Formula  Symmetry  Functional  Resistivity–mean free path product in the basal plane [10⁻¹⁶ Ω m²]  ρλ figure of merit for c-axis transport [10⁻¹⁶ Ω m²]
AlCuNbRh  P4mm, no. 99  r2SCAN  8.530  17.76